Simulation summary

Compound	Symmetry	Case	Functional	Remark	Result
H-covered Si(001)-2×1	-	reaction Si2H6(g) + H* → Si2H5* + H2(g) (exchange with a surface group; the molecule's Si atom gives one of its own H atoms to the leaving group, and takes the surface's) at a surface Ge atom next to Si, periodic surface cell, 2.36 nm²	r²SCAN+rVV10	not checked against measurements	activation barrier from the adsorbed state 2.18 eV; transition state energy with respect to the isolated reactants 1.84 eV; reverse barrier height with respect to the products in their adsorbed state 2.32 eV; overall kinetic barrier for reaction and desorption (largest cumulative climb between any state and a later one) 2.18 eV
the gas-phase reaction [AlCl2(NH2)]2 → 2 AlCl2(NH2)	-	-	PBE0-D3(BJ)	not checked against measurements	dissociation enthalpy ΔH at 298 K 285.3 kJ/mol; reaction entropy ΔS_r (298 K, 1 bar) 208 J/(mol K)
the gas-phase ion-pair formation e⁻ + PO(OH) → PO⁺ + OH⁻ + e⁻	-	-	ωB97M-V//ωB97X-D3(BJ)	not checked against measurements	thermodynamic threshold energy at 0 K 11.40 eV
Al-substituted m-phase HfO2 (P21/c) with an Al cation fraction of 18.8% and a compensating O-vacancy fraction of 4.69%	-	zero external stress, random alloy modelled by one Hf26Al6O61 SQS	DFT (LDA)	-	mean static dielectric constant at fixed strain 16.3; lowest principal static dielectric constant at constant strain 14.5; intermediate principal value of the clamped static dielectric tensor 16.7; highest principal static k value at fixed strain 17.8
HCO_ads → CH_ads + O_ads on silicon-terminated TaSi2(10-12)	-	-	optB88-vdW//rev-vdW-DF2	the same calculation in rev-vdW-DF2 missed its lab check	energy barrier for the surface reaction from the adsorbed initial state 0.20 eV
Si(100)-p(2×2) + 13.5 Cl/nm², adsorbed on the bare buckled-dimer surface	-	1.18 nm^2 surface supercell	HSE06//r²SCAN+rVV10	a rebuilt layer, which a real surface needn't reach; r2SCAN+rVV10 missed its lab check on level shifts	E_v of the slab relative to E_vac -6.69 eV; lowest empty electronic level of the slab, measured from vacuum -4.67 eV
amorphous SiO2 with one OH group to six Si (modelled as Si36O75H6)	-	one HCl molecule, at one cell's lowest site, centred 2.49 Å from the nearest atom of the undisturbed glass, closest contact H to O 1.69 Å, at rest	r²SCAN+rVV10	the glass is a bond-switching model	overall charge on the molecule by Bader partitioning 0.00 e; intramolecular bond length 1.329 Å; maximum atomic displacement of the glass 1.11 Å; strain energy stored in the glass 0.15 eV
elementary step CH3C(C)CCH3* → CH3C(C)CCH2* + H* on the Ru/Si-terminated (110) surface of RuSi in the CsCl structure type	-	-	optB88-vdW//rev-vdW-DF2	not checked against measurements	reaction energy with each species adsorbed separately 0.43 eV
tungsten disilicide	I4/mmm	Au at the W position (Au_W)	DFT (r2SCAN)	-	q_Bader(Au) -0.83 e; local magnetic moment on Au 0.0 μB; trace of the relaxation volume tensor 6.5 Å^3; minimum Au-Si distance 2.67 Å; minimum Au-W distance 3.22 Å
gaseous SnEt	-	name: ethyltin	ωB97M-V without VV10//ωB97X-D3(BJ)	not checked against measurements	mean static electronic polarizability ⟨α⟩ 11.8 Å^3
melt-quenched amorphous InGaZnO4 (quench rate 270 K/ps)	-	O atom (bonded to 1 In, 2 Ga and 1 Zn at 1.88 to 2.28 Å), defect-free, melt-quenched sample 6	DFT (r2SCAN)	such values missed their lab check; a learned potential made the glass	¹⁷O quadrupolar coupling constant C_Q 3.45 MHz; η (EFG) 0.76
reaction of TaF5 with Si2H6 to form Ta(SiH3)F4 and SiH3F in the gas phase	-	-	r²SCAN-D4//ωB97X-D3(BJ)	not checked against measurements	H(TS) − H(separated reactants) at 298 K on the singlet (S = 0) surface 95.4 kJ/mol
gas-phase dissociative ionization e⁻ + InMe(NCO) → In(NCO) + CH3⁺ + 2 e⁻	-	-	r²SCAN-D4//ωB97X-D3(BJ)	not checked against measurements	thermodynamic threshold energy at 0 K 10.78 eV
amorphous In-Ga-Zn oxide (In:Ga:Zn = 1:3:2)	-	O atom (bonded to 1 Ga and 2 Zn; 3.01 Å from the defect) at an O vacancy holding one H (charge -1; as H on metal; the missing O was bonded to 1 In, 1 Ga and 1 Zn; nearest metals Zn at 1.8 Å, In at 2.3 Å, Ga at 2.8 Å, Zn at 3.2 Å and Ga at 3.5 Å)	HSE06 on r²SCAN geometries	such values missed their lab check; a learned potential made the glass; metals trap two of the electrons, and in HSE06 such forms are almost never as stable as charge +1; includes a lasting rearrangement of the glass	¹⁷O quadrupolar coupling constant C_Q 4.49 MHz
O2 molecule at an interstitial site in amorphous InGaZnO with an In:Ga:Zn ratio of 1:2:1	-	void-adjacent site where it sits as triplet O2 in charge state 0, neither O bonded to a metal, E_F at the CBM, relative to O2 gas	hybrid DFT (HSE06)	a learned potential made the glass; not checked against measurements, and a related check on crystals missed; without dispersion; one site in one model	energy of formation for charge state 0 0.65 eV; energy of formation for charge state -1 -0.06 eV; energy of formation for charge state -2 -0.30 eV
pristine (0001) face of the α polymorph of Al2O3	-	ordered monolayer of the thiol C6H6S (R-SH → RS* + H*, R = phenyl, H* on a surface anion), 2.56 molecules per square nanometre, with 1 in the computational cell	rev-vdW-DF2	not checked against measurements	average reaction energy per adsorbate (uncoated surface and gas as reference, negative = favourable) -2.19 eV; reaction energy per unit area relative to the uncoated surface and gas-phase molecules (negative = favorable) -5.6 eV/nm²
W(100) without adsorbates	-	one impact of a neutral 15 eV He atom, projectile launched perpendicular to the surface, aimed to miss top-layer tungsten by 1.36 Å and tungsten 1.5 Å deep by 1.23 Å, 0 K substrate, depths taken from the highest host atom, negative above it	r²SCAN molecular dynamics	one trajectory, not a mean	projectile kinetic energy E_k at time 16.3 fs 6.44 eV; projectile kinetic energy E_k at time 17.7 fs 3.45 eV; projectile kinetic energy E_k at time 27.6 fs 6.62 eV; projectile kinetic energy E_k at time 36.8 fs 12.14 eV; projectile kinetic energy E_k at time 42.1 fs 13.21 eV; projectile kinetic energy E_k at time 49.8 fs 13.45 eV
a-In–Ga–Zn–O with cation ratio In:Ga:Zn = 1:1:2	-	In atom (neighbours O at 2.12, 2.13, 2.15 and 2.28 Å; nearest metal Zn at 3.02 Å; 3.48 Å from the defect) with the most spin in its sphere at an O vacancy holding one H (charge 0; as H on metal; the missing O was bonded to 1 In, 1 Ga and 2 Zn; nearest metals Zn at 1.9 Å, Ga at 2.0 Å, In at 2.1 Å, Zn at 2.3 Å and Zn at 3.4 Å)	LAK on r²SCAN geometries	not checked against measurements; a learned potential made the glass; it may ionize in a larger cell; the isotropic part lacks core polarization; this form is never the stable one in HSE06	Fermi contact term for ¹¹⁵In 2293 MHz; ¹¹⁵In A-tensor principal value (smallest by absolute value) 2232 MHz; intermediate-magnitude principal value of the ¹¹⁵In hyperfine tensor 2236 MHz; largest-magnitude principal value of the ¹¹⁵In hyperfine tensor 2412 MHz
(-111)-oriented monoclinic HfO2 after surface hydroxylation (2.3 × 10¹⁴ terminal and 2.3 × 10¹⁴ bridging OH groups/cm²)	-	surface O atom (bonded to H and Hf, and to Si of the adsorbate; 0.1 Å above the adsorbate-free surface's top heavy atom) beside reacted SiCl2 (split into ClSi (on Hf and O) and Cl (on Hf)), at a coverage of 0.76/nm²	r²SCAN+rVV10	other products may be lower	O-H bond distance 0.96 Å; O-Hf bond distance 2.23 Å; O(surface)-Si(adsorbate) bond distance 1.76 Å
protolytic elimination of H2 from SiH2I2 + HI to form SiHI3 in the gas phase	-	-	ωB97M-V//ωB97X-D3(BJ)	-	298 K reaction enthalpy -60.3 kJ/mol; molar Gibbs energy change on reaction at 100 °C and a pressure of 1 bar -48.0 kJ/mol; molar Gibbs energy change on reaction at 200 °C and a pressure of 1 bar -44.6 kJ/mol; molar Gibbs energy change on reaction at 300 °C and a pressure of 1 bar -41.4 kJ/mol; molar Gibbs energy change on reaction at 400 °C and a pressure of 1 bar -38.2 kJ/mol
gas-phase dissociative electron attachment e⁻ + Hguan → CH3CHNC(N(CH3)2)NHCH(CH3)2⁻ + CH3	-	parent molecule: N,N'-diisopropyl-N'',N''-dimethylguanidine	ωB97M-V//ωB97X-D3(BJ)	not checked against measurements	thermodynamic threshold energy at 0 K 3.25 eV
the gas-phase reaction Ru(EtCp)(dmpd) + H2O → Ru(dmpd)(OH) + EtCpH	-	dmpd: 2,4-dimethylpentadienyl	r²SCAN-D4//PBE0-D3(BJ)	not checked against measurements	ΔH_298K for the reaction 200.4 kJ/mol
gaseous Hf(cyclo[NSiH2NHSiH2])(CH3)Cp2	-	-	ωB97X-D3(BJ)	-	μ_tot 1.57 D
H on O's site in a stack of amorphous HfO2 between Ti3AlC(001) electrodes	-	1.8 Å from the electrode's outer plane at interface 1, at a site bonded to 1 Al + 2 Hf, 7.2×10¹³ per cm²	hybrid DFT (HSE06)	one site in one model; run without spin; not checked against measurements	E_form (E_F = electrode Fermi level, μ referenced to molecular H2 and O2) 5.17 eV